compound, symmetry, functional, result
ScPt6Cu5, P2/m, r2SCAN, distance between the nearest platinum and copper atoms 2.62 Å; distance between the nearest scandium and platinum atoms 2.70 Å
NdNiSi2, Cmcm, r2SCAN, "absorption cross section per particle volume (C_abs/V) for a small sphere immersed in water, 400 to 700 nm 15 μm²/μm³; absorption cross section per particle volume (C_abs/V) for a small sphere immersed in water, 700 to 1350 nm 6.9 μm²/μm³"
C3H6BiI2NS2, C2/c, r2SCAN, r2SCAN-calculated gap in the absence of spin-orbit effects 2.92 eV
Mg2Rh2In3, C2/m, r2SCAN, second-order elastic constant C44 58.1 GPa; second-order elastic constant C55 27.1 GPa; second-order elastic constant C66 33.3 GPa; second-order elastic constant C15 0.9 GPa; second-order elastic constant C25 1.7 GPa; second-order elastic constant C35 21.2 GPa
LaMn5P3, Cmcm, r2SCAN, total magnetic moment per atom 0.0 μB/atom
Sr2Pd4InGa3, P-4m2, r2SCAN, CIELAB lightness L* 87; a* value -3; colour coordinate b* 13; CIELAB chroma C* 13
LaPd2Ge3, I4/mmm, r2SCAN, V_zz(La) 1.02 ×10²¹ V/m²; (V_xx − V_yy)/V_zz at the La site 0.00; modulus of the lanthanum nuclear quadrupole coupling e²Qq/h 5.06 MHz; highest-frequency La NQR line 1.08 MHz
Fr2Cu3ZrF12, R-3m, HSE06, magnitude of the largest Cu magnetic moment within atomic spheres 0.82 Bohr magnetons